First-principles data

In the lab, the (110) surface of GaSb (F-43m) shows an electron affinity of 4.06 eV (single crystal, (110) face, photoelectric threshold minus gap). The (110) surface of zinc-blende GaSb (F-43m) (13.0 Å film) was studied in DFT-r2SCAN, where its CBM depth below vacuum equals 4.0 eV.
Within DFT-PBEsol, a nitrogen-for-oxygen substitution (next to 1 Ge, 1 Mg and 2 Zn) in MgZnGeO$_4$ (Imma, No. 74) (on 1 of 16 sublattice sites) is found to have a cell parameter a of 5.879 angstrom, a b-axis length of 5.869 angstrom, a lattice constant c of 8.594 angstrom, an average distance from the dopant site to its 4 nearest neighbors of 1.971 angstrom and a per-atom volume change ΔV/V$_0$ of 0.338 %.